According to HISS, O interstitial near the amorphous Al$_2$O$_3$/amorphous InGaZn$_4$O$_7$ interface (at a depth of 5.7 Å in amorphous InGaZn$_4$O$_7$ from interface 1, bonded to 1 Ga + 2 Zn for q = +1 and to 3 Ga for q = -2) (remark: one site in one model; the defect moves or rebonds away from this site; the same calculation in HSE06 missed its lab check) has a (+1/0) charge transition level above the VBM of amorphous InGaZn$_4$O$_7$ of 1.57 eV.
According to TASK, C_Hf near the a-HfO$_2$/a-InGaZn$_4$O$_7$ interface (at a depth of 1.2 Å in amorphous HfO$_2$ from interface 1, 5-fold coordinated by O) (remark: one site in one model; a metastable level in HSE06; includes a wider rearrangement of the stack; involves a charge at which the stack's own anions bond to each other; the same calculation in HSE06 missed its lab check) has a (+2/+1) charge transition level above the VBM of amorphous InGaZn$_4$O$_7$ of 1.27 eV.